At the r2SCAN+U, by a search for non-collinear orders level, MgMoO3 (Cmcm, No. 63) shows a net magnetisation with non-collinear spins allowed of 0.00 μB per formula unit.
According to r²SCAN, InTa2N2 (I4/mmm, No. 139) has a density of 12.29 g cm⁻³, a formation energy with respect to competing phases of 381 meV/atom, an atomization energy per atom of 6.28 eV atom⁻¹ and a Fermi-level density of states of 0.56 per eV per atom.